{"compound": "beta-Y₂Si₂O₇", "method": "DFT-PBE", "min. NN distance for Y [Å]": 2.257}
{"compound": "monoclinic Y2O3", "space_group": "C2/m", "method": "DFT-PBEsol", "min. NN distance for Y [Å]": 2.174}